Calculated properties

With scalar-relativistic r²SCAN, we obtain for a pair of neutral Co and Mo atoms in vacuum (lowest-energy spin-unrestricted solution found) a number of spin-up minus spin-down electrons with the atoms 0.25 Å apart of 1, a number of spin-up minus spin-down electrons with the atoms 0.3 Å apart of 1, a number of spin-up minus spin-down electrons with the atoms 0.35 Å apart of 1, a number of spin-up minus spin-down electrons with the atoms 0.4 Å apart of 1, a number of spin-up minus spin-down electrons with the atoms 0.45 Å apart of 1 and a number of spin-up minus spin-down electrons with the atoms 0.5 Å apart of 1.

Calculations on SiC (polytype 3C, space group F-43m, dopant Bi, C-site dopant occupancy 3.12%, concentration 1.5×10²¹ cm⁻³) (neutral dopants in a periodic supercell, undoped r2SCAN lattice parameters, without SOC) with LAK on r²SCAN geometries (remark: not checked against measurements; the valence band edge is ill-defined) yield a calculated mean energy of the lowest impurity band in the gap (above the valence band edge) of 0.11 eV, a calculated bottom of the lowest impurity band in the gap (above the valence band edge) of -0.08 eV, a calculated top of the lowest impurity band in the gap (above the valence band edge) of 0.67 eV, a filling of the lowest impurity band in the gap of 100 %, a share on Bi of the lowest impurity band in the gap of 30 % and a share on Bi's neighbors of the lowest impurity band in the gap of 17 %.

With DFT-r2SCAN, we obtain for a Zn atom (bonded to 4 O; 3.61 Å from the defect) (the higher in coupling of 2 such) at interstitial H (charge +1; as a hydroxyl; nearest metals In at 2.6 Å, In at 2.6 Å, Ga at 2.8 Å, Zn at 3.4 Å and In at 3.5 Å) in reduced-density amorphous InGaZnO<sub>4</sub> (ρ = 4.75 g cm⁻³) (remark: such values missed their lab check; a learned potential made the glass) a ⁶⁷Zn C_Q of 26.6 MHz and an EFG tensor asymmetry of 0.84.

With DFT-PBEsol, we obtain for rhombohedral SrSn<sub>3</sub> (R-3m, rhombohedral) (r²SCAN geometry) a ⟨v<sub>F</sub>⟩ of 5.76 ×10⁵ m/s.

Calculations on an inhibitor layer of butylphosphonic acid (bound by BuPO3H2 → PC4H10O3* + ½ H2) on bare Mo(110) slab (supercell area 1.54 nm², surface density 0.7 molecules per nm²) with r²SCAN+rVV10 yield an average oxygen–molybdenum distance for the bonds that attach the adsorbate to the surface of 2.26 Å, a mean Bader charge summed over the atoms of a molecule's largest adsorbed fragment of -0.76 e and a change in surface dipole moment per simulation cell from the uninhibited surface (positive when its positive end faces outward) of 0.64 e Å.

Calculations on the gas-phase reaction Ir(iPr-amd)(CO)2 → Ir(iPr-amd)(CO) + CO (iPr-amd: N,N'-diisopropylacetamidinato) with ωB97M(2)//PBE0-D3(BJ) (remark: not checked against measurements) yield a BDE_298 of 283.6 kJ mol⁻¹.

Calculations on a freestanding (10-10)-oriented film of wurtzite GaN (P63mc, 6 cation layers thick) (2×1 slab, coverage of 2 HCl per 33 Å² on each face) with r²SCAN+rVV10 (remark: not checked against measurements) yield an effective CN in cation plane 1, numbered from the surface inward and averaged over both faces of 3.9, an effective CN in cation plane 2, numbered from the surface inward and averaged over both faces of 4.0 and an effective CN in cation plane 3, numbered from the surface inward and averaged over both faces of 4.0.

Calculations on the gas-phase reaction CH3N(CH3)CCH → CH3NCCH + CH3 with r²SCAN+rVV10//PBE0-D3(BJ) yield a molar reaction enthalpy at 298 K of 234.1 kJ mol⁻¹.

Calculations on the gas-phase reaction Nb(N(CH3)2)5 → NbH(N(CH3)2)4 + CH3NCH2 with ωB97M(2)//PBE0-D3(BJ) (remark: the same calculation in ωB97M-V missed its lab check on main-group barriers; the saddle lies below the separated products) yield an enthalpy barrier at 298 K for one step of 149.2 kJ mol⁻¹.

With B2GP-PLYP-D3(BJ)//ωB97X-D3(BJ), we obtain for the gas-phase dissociation Pt(CO)2(NCMe) → Pt(CO)(NCMe) + CO (NCMe: acetonitrile) (remark: not checked against measurements) a bond cleavage energy at 0 K of 0.69 eV.

With ωB97M-V//ωB97X-D3(BJ), we obtain for the gas-phase dissociation InBr3(thf) → InBr3 + THF (thf: tetrahydrofuran) (remark: not checked against measurements) a bond cleavage energy at 0 K of 1.12 eV.

With harmonic transition-state theory on optB88-vdW//rev-vdW-DF2, we obtain for the elementary step *RuCl → *Ru + *Cl on the Al-terminated (100) surface of RuAl (remark: the same calculation in rev-vdW-DF2 missed its lab check on barriers) a log10 of the forward rate constant in s⁻¹ at 200 °C of 6.8, a log10 of the forward rate constant in s⁻¹ at 300 °C of 7.8, a log10 of the forward rate constant in s⁻¹ at 400 °C of 8.5 and a log10(k<sub>rev</sub>/s⁻¹) at 300 °C, per site at unit coverages of 7.7.

With rev-vdW-DF2, we obtain for NiO adsorbed on Ni(111) (remark: this method missed its lab check on binding energies) a free energy of adsorption with harmonic vibrational contributions at 200 °C and 10 Pa of -2.83 eV, a free energy of adsorption with harmonic vibrational contributions at 300 °C and 10 Pa of -2.58 eV and a free energy of adsorption with harmonic vibrational contributions at 400 °C and 10 Pa of -2.32 eV.

With RPBE//rev-vdW-DF2, we obtain for the ligand dissociation step AlH(acac)(ad) → AlH(ad) + acac(ad) on the Al/Co-terminated (110) face of CoAl (acac: acetylacetonate) (remark: a much lower path may exist; an earlier saddle may be higher) a reaction barrier measured from the adsorbed reactant of 2.92 eV.

Calculations on the (010) 180° DW in polar Pca21-phase ZrO<sub>2</sub> (tetragonal distortion pattern preserved, polar layers offset by half a unit cell, strain perpendicular to the polar axis of -3% along a and 0% along b) with r²SCAN+rVV10 (remark: not checked against measurements) yield a wall energy of 236.8 mJ/m², a DW motion barrier for a uniform one-step displacement of the whole wall, O confined to its cation tetrahedron of 27.5 mJ/m², a difference in polarization between the two sides of the wall, O staying in its cation tetrahedron of 115.8 μC/cm² and a dilatation normal to the domain wall of 3 pm.

Calculations on a Hf atom (bonded to 6 O at 1.98 to 2.21 Å; 2.1 Å from the defect's centre; 5.4 Å into the amorphous HfO2 from the electrode's outer plane) at an O vacancy (4.2 Å into the amorphous HfO2 from the electrode's outer plane) in a stack of TiN(001)/amorphous HfO<sub>2</sub>/TiN(001) with an excess of 5.2 O atoms nm⁻² with r²SCAN ΔSCF (remark: atoms' shifts narrowly missed their lab check; one small model of the interface; the stack has a lower, rebuilt form; includes a wider rearrangement of the stack; the frozen core made Hf's shifts 21% too large in test molecules) yield a Hf 4f CLS vs. the same atom with the defect absent of 0.32 eV.

With HSE06 on r²SCAN geometries, we obtain for a Ga atom (bonded to 4 O; 2.93 Å from the defect) at interstitial H (charge -1; as H on metal; nearest metals Zn at 1.6 Å, Ga at 2.2 Å, Ga at 2.4 Å, Ga at 2.9 Å and Ga at 3.0 Å) in amorphous Ga-Zn oxide (Ga:Zn = 1:1) (remark: such values missed their lab check; a learned potential made the glass; usually not the lowest form at this charge) a ⁷¹Ga NMR quadrupolar coupling parameter C_Q of 14.6 MHz.

Calculations on Au on Si's site in diamond cubic Si (Fd-3m) (net spin 2 μB at charge +1 and 1 μB at charge 0) with HISS (remark: the spin is unsure; such values missed their lab check) yield an energy released on relaxing charge state +1 from the equilibrium geometry of charge state 0 to its own of 0.18 eV, a Huang–Rhys factor S for relaxation in charge state +1 from the geometry of charge state 0 of 13, a ħΩ (charge +1, +1/0 configuration coordinate) of 14 meV, an energy released on relaxing charge state 0 from the equilibrium geometry of charge state +1 to its own of 0.10 eV, a Huang–Rhys factor S for relaxation in charge state 0 from the geometry of charge state +1 of 7.6 and a ħΩ (charge 0, +1/0 configuration coordinate) of 13 meV.

Calculations on vacancy-compensated Mg-doped wurtzite Al<sub>0.75</sub>Sc<sub>0.25</sub>N (Mg on 12.5% of cation sites, vacancies on 4.17% of N sites) (stress-free, single Al<sub>30</sub>Sc<sub>12</sub>Mg<sub>6</sub>N<sub>46</sub> special quasirandom structure, lowest-barrier path found without constraints for polarization reversal in 48 formula units) with HSE06 on r²SCAN+rVV10 geometries (remark: not checked against measurements) yield a transition-state energy for polarization switching, relative to the initial polar state of 36.7 meV per formula unit.

Calculations on the formation of NH<sub>2</sub>* and HBr* from NH<sub>3</sub>* and Br* on the (001) facet of β-Mo<sub>2</sub>N terminated by both molybdenum and nitrogen with RPBE//rev-vdW-DF2 (remark: not checked against measurements; the program warned about an electronic state) yield a ΔE<sub>rxn</sub> (species adsorbed separately) of 1.88 eV.

With DFT-r2SCAN, we obtain for Cu<sub>i</sub> in trigonal Cu<sub>2</sub>Al<sub>3</sub> (P-3m1, trigonal) (remark: not checked against measurements) a ΔV<sub>m</sub> for basal-plane hops of 4.2 Å³, a ν* (Vineyard), ⊥ c of 4.5 THz and an absolute value of the imaginary vibrational frequency at the transition state for diffusion within the basal plane of 1.7 THz.

With B2GP-PLYP-D3(BJ)//ωB97X-D3(BJ), we obtain for the appearance of Cl⁺ from gaseous BCl<sub>2</sub>Br under electron impact (co-products: BClBr + 2 e⁻) (remark: not checked against measurements) a minimum energy thermochemically required for the reaction at 0 K of 17.87 eV.

Calculations on the gas-phase insertion reaction of SiH₂ with RhCl₃ giving Rh(SiH₂Cl)Cl₂ with PBE0-D3(BJ)//ωB97X-D3(BJ) (remark: the same calculation in ωB97M-V missed its lab check on transition metals' reaction enthalpies; a ground state's spin is unsure) yield a ΔH of reaction at 298 K of -427.0 kJ mol⁻¹.

With r²SCAN+rVV10, we obtain for the reaction O-SiHCl2* + NH2 → O-SiCl2* + NH3 (hydrogen abstraction by a radical; following O-H* + SiHCl3 → O-SiHCl2* + HCl; the grafted Si is bonded to one O of the surface) on α-cristobalite SiO<sub>2</sub>(101) with a single-silanol density of 4.9 nm⁻² (computational cell spanning 1.63 nm^2) (remark: not checked against measurements) a net energy change from isolated reactants to isolated products of -0.74 eV, a reaction energy ΔE from non-interacting reactants to adsorbed products, desorption not included of -0.85 eV and an energy change on desorption of the product molecule (adsorbed → gas) of 0.11 eV.